Calculated properties

## substitutional OH on the Se site in a freestanding 2H-WSe2 monolayer
r²SCAN+rVV10 results
most stable charge state for EF at midgap: 1 e

## substitutional CO on the Te site in a freestanding 2H-MoTe2 monolayer
rev-vdW-DF2 results
most stable charge state for EF at midgap: 0.00 e

## substitutional Cr on the W site in freestanding 2H-WS2 monolayer
dielectric-dependent range-separated hybrid r²SCAN results
remark: a charge is only barely stable
most stable charge state for EF at midgap: 0.00 e
maximum stable charge state: 1 e
lowest accessible stable charge state q: -1 e

## vacancy of B beside a vacancy of N in free-standing monolayer h-BN
HSE06 results
most stable charge state for EF at midgap: 0.00 e
maximum stable charge state: 0.00 e
lowest accessible stable charge state q: -1 e

## niobium atom replacing titanium in a free-standing TiS3 monolayer
rev-vdW-DF2 results
most stable charge state for EF at midgap: 0.00 e

## Pd_Se in free-standing monolayer penta-PdSe2
HSE06 results
most stable charge state for EF at midgap: 0.00 e
maximum stable charge state: 0.00 e
lowest accessible stable charge state q: -1 e

## Sn-site vacancy in a freestanding monolayer of the 1T polytype of SnSe2
dielectric-dependent range-separated hybrid r²SCAN results
remark: a charge is only barely stable
most stable charge state for EF at midgap: 0.00 e
maximum stable charge state: 2 e
lowest accessible stable charge state q: -2 e

## O on the S sublattice in 2D Janus WSSe (2H, free-standing monolayer)
HSE06 results
most stable charge state for EF at midgap: 0.00 e
sole thermodynamically stable charge: 0.00 e